Computed values

[rev-vdW-DF2] the reaction Hf(NH3)Br2* → HfBr2* + NH3* on Hf/N-terminated HfN(100): stretched Hf-N bond length in the TS geometry (bond breaking) = 2.83 Å, TS imaginary mode frequency with a frozen slab (absolute value) = 162 1/cm, transition-state net Bader charge of the adsorbate = -0.23 e, change in forward activation energy on including zero-point energy = -0.05 eV